DFT results

Crystal, Space group, Case, Method, Result, experiment
galena (PbS), Fm-3m, "(110) surface, 8.3 Å film", HSE, ionization potential 5.03 eV, PbS (Fm-3m): ionisation energy = 5 eV (photoemission threshold)
(101)-oriented NaInTe₂ surface, I4/mcm, 10.8 Å thick, PBE0@PBE, calculated smallest direct gap 2.474 eV, -